{"compound": "chalcopyrite AgAlS2", "system": "(100) plane strained biaxially by +1%", "method": "AM05", "E_strain [meV per atom]": 0.850, "mean in-plane normal stress in the tension-positive convention [GPa]": 0.686}
{"compound": "ordered K0.5Li0.5NbS3", "space_group": "R3", "system": "(10-10) plane strained biaxially by +1%", "method": "MACE-MPA-0 (machine-learned potential)", "E_strain [meV per atom]": 0.731, "mean in-plane normal stress in the tension-positive convention [GPa]": 0.448}
{"compound": "beta-BaCu2S2", "system": "under uniaxial strain of +0.75% in the [110] direction", "method": "r²SCAN", "E_strain [meV per atom]": 0.194, "σ (uniaxial, tension positive) [GPa]": 0.458}
{"compound": "ZrPdAuIn", "space_group": "F-43m", "system": "(111) plane strained biaxially by -2%", "method": "MACE-MPA-0 (machine-learned potential)", "E_strain [meV per atom]": 9.794, "mean in-plane normal stress in the tension-positive convention [GPa]": -4.250}